First-principles data

r2SCAN run on interstitial F hopping along the (011) twin boundary in C54-type TiSi2, a, b, c in order of increasing length (remark: not checked against measurements) finished: migration barrier (along [100]) = 1.32 eV, migration barrier (along [01-1]) = 1.21 eV
r2SCAN run on MoN (Pnma), vacancy-mediated migration of Nb, on the Mo site, paired with a V_Mo, axes b < c < a (remark: not checked against measurements; the perfect host can distort, which makes this less sure; activation energies built on it missed their lab check) finished: migration barrier (along [010]) = 2.91 eV, upper bound on the migration barrier (in all three dimensions) = 2.94 eV, top of the highest hop in which the guest moves (above the lowest guest-vacancy pair) = 2.53 eV
optB86b-vdW on r2SCAN geometries run on RuSi (Pm-3m), vacancy-mediated migration of Y, substitutional on the Si site, paired with V_Si (remark: not checked against measurements; activation energies built on it missed their lab check) finished: migration barrier (in all three dimensions) = 2.47 eV, top of the highest hop in which the guest moves (above the lowest guest-vacancy pair) = 2.47 eV
RPBE on r2SCAN geometries run on NiAl (Pm-3m), La migration by the vacancy mechanism, on Al's site, paired with a vacancy of Al (remark: not checked against measurements; activation energies built on it missed their lab check) finished: migration barrier (in all three dimensions) = 2.75 eV, top of the highest hop in which the guest moves (above the lowest guest-vacancy pair) = 2.75 eV
r2SCAN run on diffusion of the pair of substitutional Cl and a vacancy on Si sites in bulk tetragonal WSi2 (remark: this method missed its lab check) finished: migration barrier = 1.57 eV
PBEsol on r2SCAN geometries run on HfN (Fm-3m), Ir migration by the vacancy mechanism, on N's site, paired with a vacancy of N (remark: not checked against measurements; activation energies built on it missed their lab check) finished: migration barrier (in all three dimensions) = 3.43 eV, top of the highest hop in which the guest moves (above the lowest guest-vacancy pair) = 2.84 eV
optB86b-vdW on r2SCAN geometries run on Ru2Al3 (I4/mmm), vacancy-mediated migration of Mo, substitutional on the Al site, paired with V_Al (remark: not checked against measurements; activation energies built on it missed their lab check) finished: migration barrier (within the (001) plane) = 1.00 eV, upper bound on the migration barrier (in all three dimensions) = 3.65 eV, top of the highest hop in which the guest moves (above the lowest guest-vacancy pair) = 1.00 eV
r2SCAN run on Mo3Al (Pm-3n), vacancy-mediated migration of Nb, substitutional on the Mo site, paired with V_Mo (remark: not checked against measurements; an upper bound; activation energies built on it missed their lab check) finished: migration barrier (in all three dimensions) = 3.66 eV, top of the highest hop in which the guest moves (above the lowest guest-vacancy pair) = 3.51 eV
PBEsol on r2SCAN geometries run on Al (Fm-3m), vacancy-mediated migration of Ag, substitutional on the Al site, paired with V_Al (remark: not checked against measurements) finished: migration barrier (in all three dimensions) = 0.59 eV, top of the highest hop in which the guest moves (above the lowest guest-vacancy pair) = 0.53 eV, solute-vacancy binding energy (positive if they attract) = 0.04 eV
PBEsol run on cubic BAs (F-43m), K migration by the interstitial mechanism, path: the lowest for long-range travel, charge +1 (remark: not checked against measurements) finished: migration barrier = 1.23 eV, migration volume (positive if pressure raises the barrier) = 1.0 Å³, slope of the migration barrier with tensile biaxial strain in the (001) plane (minimum over orientations) = -30 meV/%, slope of the migration barrier with tensile biaxial strain in the (001) plane (maximum over orientations) = 20 meV/%, slope of the migration barrier with tensile strain under uniaxial stress along [110] (minimum over orientations) = -117 meV/%, slope of the migration barrier with tensile strain under uniaxial stress along [110] (maximum over orientations) = 88 meV/%
PBEsol run on diffusion of the interstitial C along the coincidence interface of RuAl(110) with N-terminated TiN(111), matched at 13:21 surface cells, rotated by 11.3°, TiN strained by 1.7% and -1.2% (remark: the same calculation in r2SCAN missed its lab check; an idealized interface) finished: migration barrier (along [001]) = 1.81 eV, migration barrier (along [1-10]) = 1.81 eV, migration barrier in the easiest direction minus the bulk's = 0.09 eV, migration barrier in the easiest direction minus the bulk's, plus the segregation energy = -0.24 eV
PBEsol on r2SCAN geometries run on Ta4N5 (I4/m), W diffusing interstitially (remark: not checked against measurements) finished: migration barrier (along [001]) = 5.27 eV, upper bound on the migration barrier (in all three dimensions) = 5.27 eV, solution energy at the highest saddle (against bulk W) = 7.60 eV
r2SCAN run on diffusion of the pair of substitutional Cu and a vacancy on Al sites along the coincidence interface of Al3Sc(111) with Ti-terminated TiN(111), 1:4 coincidence cell, rotation angle 0°, TiN strained by -3.4% and -3.4% (remark: this method missed its lab check; an idealized interface) finished: migration barrier (along [10-1]) = 1.17 eV, migration barrier (along [-12-1]) = 1.17 eV, migration barrier in the easiest direction minus the bulk's = 0.02 eV, migration barrier in the easiest direction minus the bulk's, plus the segregation energy = 0.47 eV
PBEsol on r2SCAN geometries run on ZrSi2 (Cmcm), vacancy-mediated migration of Ti, on Zr's site, paired with a Zr vacancy, axes c < a < b (remark: not checked against measurements; activation energies built on it missed their lab check) finished: migration barrier (within the (010) plane) = 5.36 eV, upper bound on the migration barrier (in all three dimensions) = 5.99 eV, top of the highest hop in which the guest moves (above the lowest guest-vacancy pair) = 5.36 eV
r2SCAN run on OsAl (Pm-3m), vacancy-mediated migration of Mn, substitutional on the Os site, paired with V_Os (remark: not checked against measurements; an upper bound; activation energies built on it missed their lab check) finished: migration barrier (in all three dimensions) = 2.93 eV, top of the highest hop in which the guest moves (above the lowest guest-vacancy pair) = 2.34 eV
RPBE run on diffusion of the pair of substitutional Cl and a vacancy on Si sites in bulk fluorite CoSi2 (remark: not checked against measurements) finished: migration barrier = 1.61 eV
RPBE on r2SCAN geometries run on Mo3Si (Pm-3n), Ge diffusing interstitially (remark: not checked against measurements; a lower path may be missing) finished: migration barrier (in all three dimensions) = 1.14 eV, solution energy at the highest saddle (against bulk Ge) = 7.21 eV
RPBE on r2SCAN geometries run on RhAl (Pm-3m), Li migration by the vacancy mechanism, on Al's site, paired with a vacancy of Al (remark: not checked against measurements; activation energies built on it missed their lab check) finished: migration barrier (in all three dimensions) = 2.01 eV, top of the highest hop in which the guest moves (above the lowest guest-vacancy pair) = 1.59 eV
RPBE on r2SCAN geometries run on MoP (P-6m2), vanadium diffusing interstitially (remark: not checked against measurements) finished: migration barrier (along [001]) = 0.80 eV, migration barrier (in all three dimensions) = 1.45 eV, solution energy at the highest saddle (against bulk V) = 5.69 eV
RPBE on r2SCAN geometries run on NbC (Fm-3m), Ir diffusing interstitially (remark: not checked against measurements; the ideal crystal is unstable in this method) finished: migration barrier (in all three dimensions) = 1.90 eV, solution energy at the highest saddle (against bulk Ir) = 9.53 eV, energy of the true interstitial above the lowest form, where it takes a host atom's site = 0.34 eV, migration barrier as a true interstitial, never resting on a host atom's site = 1.56 eV
RPBE on r2SCAN geometries run on NiSi (Pnma), Rh diffusing interstitially, c > a > b (remark: not checked against measurements) finished: migration barrier (along [010]) = 2.56 eV, migration barrier (within the (001) plane) = 2.94 eV, upper bound on the migration barrier (in all three dimensions) = 2.94 eV, solution energy at the highest saddle (against bulk Rh) = 2.59 eV, energy of the true interstitial above the lowest form, where it takes a host atom's site = 1.49 eV, migration barrier as a true interstitial, never resting on a host atom's site = 1.47 eV
PBEsol on r2SCAN geometries run on IrAl (Pm-3m), vacancy-mediated migration of Ag, substitutional on the Ir site, paired with V_Ir (remark: not checked against measurements; an upper bound; activation energies built on it missed their lab check) finished: migration barrier (in all three dimensions) = 4.58 eV, top of the highest hop in which the guest moves (above the lowest guest-vacancy pair) = 2.75 eV
RPBE on r2SCAN geometries run on VN (P-6m2), vacancy-mediated migration of Ge, substitutional on the N site, paired with V_N (remark: not checked against measurements; a structure wasn't relaxed in its final electronic state; activation energies built on it missed their lab check) finished: migration barrier (within the (001) plane) = 3.42 eV, upper bound on the migration barrier (in all three dimensions) = 4.22 eV, top of the highest hop in which the guest moves (above the lowest guest-vacancy pair) = 2.23 eV
RPBE on r2SCAN geometries run on Nb2N (P-31m), vacancy-mediated migration of Os, substitutional on the Nb site, paired with V_Nb (remark: not checked against measurements; activation energies built on it missed their lab check) finished: migration barrier (within the (001) plane) = 2.95 eV, upper bound on the migration barrier (in all three dimensions) = 3.52 eV, top of the highest hop in which the guest moves (above the lowest guest-vacancy pair) = 2.34 eV